Simulation summary

* chalcopyrite BeSnAs2 (I-42d, no. 122): HSE theoretical bandgap 1.24 eV
* Bi7Zn16GaV8O48 (P1, no. 1): r²SCAN theoretical bandgap 2.92 eV
* Y2Ni5Cu5 (Pmmm, no. 47): r²SCAN theoretical bandgap 0.00 eV
* Ag8Pt(BC4N4)7(CN)4 (P1, no. 1): HSE theoretical bandgap 0.06 eV